DFT results

DFT-r2SCAN predicts that HfTi2Co4As4 (Pm, #6) has a mean Bader charge (Hf) of 1.69 e, a mean Bader charge (Ti) of 1.41 e, a mean Bader charge (Co) of -0.20 e and a mean Bader charge (As) of -0.93 e.
DFT-r2SCAN predicts that LaScHfIr2 (I-4m2, #119) has a colour CIELAB (L*) of 75, a colour CIELAB (a*) of -1, a colour CIELAB (b*) of 1 and a colour CIELAB (C*) of 1.